First-principles data

| Compound | Symmetry | System | Theory | Result |
|---|---|---|---|---|
| Ni5Pd7 | C2/m | (40-3) surface | r2SCAN | WF 4.68 eV |
| BeWN2 | P63mc | - | r2SCAN | compression modulus 308 GPa |
| CsLiAl4Sb2Te4 | I-4m2 | temperature: 300, doping: 20 | a constant relaxation time in r²SCAN with spin-orbit coupling | n-type Seebeck coefficient S (CRTA, n = 10²⁰ cm⁻³, T = 300 K) -59 μV K⁻¹; p-type Seebeck coefficient S (CRTA, p = 10²⁰ cm⁻³, T = 300 K) 194 μV K⁻¹ |
| CaSc2O | P4/nmm | - | r2SCAN | compression modulus 70 GPa |